We ran r2SCAN meta-GGA on Gd_C in diamond (C) (charge state -1) and found that its on-site force constant of Gd (in any direction) is 38.9 eV/Å².